Computed values

crystal  space group  case  theory  remark  ¹⁷O A<sub>iso</sub> [MHz]  anisotropic ¹⁷O hyperfine coupling constant b (A∥ = a + 2b) [MHz]  ∫(ρ↑ − ρ↓) dV over the atom's Voronoi cell [electrons]
monoclinic hafnium(IV) oxide  P2<sub>1</sub>/c  Ca substituting for Hf next to Ta substituting for Hf, charge -2, spin 1/2, about C1 symmetry, nucleus: O with 1 Hf at 1.98 Å, 1 Ta at 1.99 Å and 1 Ca at 2.33 Å, 1.99 Å from the atom with the most spin  PBEsol on HSE06 geometries  -  5.29  -2.79  0.040
α-Al2O3  R-3c  F on O's site next to Ge on Al's site, charge +1, spin 1/2, about C1 symmetry, nucleus: O with 1 Ge at 1.88 Å and 3 Al at 1.89 to 2.05 Å, 1.88 Å from the atom with the most spin  DD-PBE0 on HSE06 geometries  this charge is never the stable one  -8.00  -3.32  0.015